{"compound": "AlPO4", "space_group": "No. 181", "system": "under biaxial strain of -1% in the (0001) plane", "method": "PBEsol", "calculated band gap [eV]": 5.5, "observed": "unstrained AlPO4 (phase not stated): optical gap = 8.1 eV"}
{"compound": "ZrPt2SSe5", "space_group": "Cm", "method": "HSE06+D3", "calculated band gap [eV]": 1.1}